DFT results

According to transition-state theory on r2SCAN+rVV10, a single Cu adatom on Cu(111) with In in a quarter of its top layer (remark: not checked against measurements; the added element's arrangement is assumed) has an adatom hop rate per path along the easy diffusion direction at 25 °C of 15000 s⁻¹, an adatom hop rate per path along the easy diffusion direction at 100 °C of 710000 s⁻¹, an adatom hop rate per path along the easy diffusion direction at 250 °C of 5.6e+07 s⁻¹ and an adatom hop rate per path along the easy diffusion direction at 400 °C of 6.3e+08 s⁻¹.
At the r²SCAN level, a Zn atom (with a share of the trapped electrons; neighbours O at 2.01, 2.15 and 2.22 Å; nearest metal Ga at 2.45 Å; 1.81 Å from the defect) at an O vacancy (charge 0; the missing O was bonded to 1 In, 1 Ga and 2 Zn; nearest metals Zn at 1.8 Å, Ga at 2.1 Å, In at 2.5 Å, Zn at 2.6 Å and Zn at 2.9 Å) in amorphous In-Ga-Zn-O (In:Ga:Zn = 1:1:2) (remark: such values missed their lab check; a learned potential made the glass) shows a ⁶⁷Zn NQCC (C_Q) of 39.1 MHz and an EFG asymmetry parameter η of 0.29.
According to PBEsol ΔSCF on r2SCAN+rVV10 geometries, an O atom (bonded to C and Hf, and to 2 Mo of the surface) of intact adsorbed Hf(OMe)4 on Mo(110), with half a layer of O in threefold hollows (2×1) (coverage 0.89 per nm²) (remark: not checked against measurements) has a core-level O 1s binding-energy shift (relative to O bonded to C and Hf in gaseous Hf(OMe)4, after adding the adsorbate-free surface's work function) of -0.25 eV.
According to r²SCAN, an O atom (bonded to 1 In, 1 Ga and 1 Zn; 3.01 Å from the defect) at interstitial H (charge -1; as H on metal; nearest metals Ga at 1.7 Å, Zn at 1.7 Å, Ga at 3.0 Å, In at 3.3 Å and Ga at 3.4 Å) in InGaZnO$_4$ with an amorphous structure (remark: not checked against measurements; a learned potential made the glass; the structure isn't a minimum in HSE06; usually not the lowest form at this charge; without the cell's charged background, about 0.2 eV higher per unit of positive charge; with the core hole its sign may differ) has an O 1s binding energy shift in the initial-state approximation, relative to the O mean in the pristine film of -0.10 eV and an initial-state O 1s core-level shift (CLS) from the same atom's binding energy in the pristine structure of 0.28 eV.
According to B2GP-PLYP-D3(BJ)//ωB97X-D3(BJ), the gas-phase dissociative ionization e⁻ + Mo(NtBu)2Me → Mo(NtBu)Me⁺ + NtBu + 2 e⁻ (remark: not checked against measurements; spin-contaminated) has a reaction threshold energy from thermochemistry at 0 K of 11.62 eV.
At the r²SCAN level, polar orthorhombic (Pca21) Hf0.5Zr0.5O2 with Se on 3.12% of the anion sites (stress-free, one quasi-random Hf16Zr16O62Se2 cell, single domain, axis 1 the long one and 3 along the polarization as counted from fluorite) (remark: not checked against measurements) shows a d$_{33}$ of -2.5 pm/V, a d$_{31}$ of -1.8 pm/V, a d$_{32}$ of -4.5 pm/V, a d$_{15}$ of -3.6 pm/V, a d$_{24}$ of 9.4 pm/V and a piezoelectric strain coefficient d33,f of a laterally clamped film, along c of -4.64 pm/V.
According to LDA, a parallel bilayer of GaS in AbbA BccB stacking (sites lettered from the bottom, anions in capitals, in an applied vertical field D/ε0, positive upward, atoms held fixed, steps are vacuum above minus below, without the applied field's own drop) (remark: not checked against measurements) has a potential step under an external out-of-plane electric field of 2 V/nm of 2500.1 mV.
According to HSE06 (partly with r2SCAN force constants) + T-matrix and Boltzmann transport, sulfur substituting for carbon in 4H-SiC (4H polytype, hexagonal (h) C site, neutral, 1e20 defects/cm³, 300 K, relaxation-time approximation) (remark: the same calculation in r2SCAN missed its lab check; from a small supercell, whose images affect the defect strongly) has a frequency below which phonons contribute 50% of κ$_L$ of 3.4 THz and a phonon mean free path at 50% cumulative thermal conductivity of 1400 nm.
At the ωB97X-D3(BJ) level, the gas-phase reaction MoCp2 + SiH3OH → MoH(OSiH3)Cp2 (second reactant: a molecular model of a lone silanol, in its smallest model; surface modeled: silica) shows a q(Mo) (Hirshfeld, reactant 1) of 0.36 e, an internuclear distance of the reacting H–O bond in the second reactant of 0.96 Å and a H–O Mayer bond order in the second reactant (reacting bond) of 0.94.
At the r2SCAN+rVV10 level, a free-standing (100) slab of antipolar orthorhombic (Pbca) ZrO$_2$ with 3 cation layers (indexed on a 10.1 × 5.3 × 5.1 Å cell, bare) (remark: not checked against measurements; it may have no barrier to the lower form; only metastable; the k-mesh can miss a band edge) shows an electron affinity from the bulk band edge for the surface with the higher vacuum level of 3.57 eV and a depth of the bulk conduction band minimum below vacuum on the lower-vacuum-level side of 3.23 eV.
At the HISS level, interstitially incorporated C close to where the SiO$_2$ film meets the 4H-SiC(1$\bar{1}$00) substrate (1.1 Å into the amorphous SiO2 from interface 1, bonded to 1 C + 1 O at charge +2, bonded to 1 O + 2 Si at charge -2) (remark: one site in one model; shallow levels aren't counted; includes a wider rearrangement of the stack; the defect moves or rebonds away from this site) shows a stable charge state q at E$_F$ = E$_V$ (4H-SiC) of 2 e and a thermodynamically stable charge state with the Fermi level at the 4H-SiC CBM of -1 e.
According to rev-vdW-DF2, a parallel bilayer of BN in Ab Bc stacking (under a vertical pressure of 1 GPa, sites lettered from the bottom, anions in capitals) (remark: not checked against measurements; sensitive to the choice of valence shells) has a van der Waals gap (distance between facing atomic planes) of 3.197 Å.